Simulation summary

hydroxylated (111)-oriented slab of bixbyite In2O3 with 3.4 bridged OH groups per nm², C atom (in C2H3O2; bonded to 2 O and C) of reacted acetic acid (split into C2H3O2 (on In) and H (on O)), 0.56 nm⁻² coverage
functional: r2SCAN+rVV10
remark: other products may be lower
shortest C-O bond distance: 1.25 angstrom
maximum C–O bond length: 1.28 angstrom
bond length d(C-C): 1.51 angstrom
z − z(top heavy atom of the adsorbate-free surface): 0.9 angstrom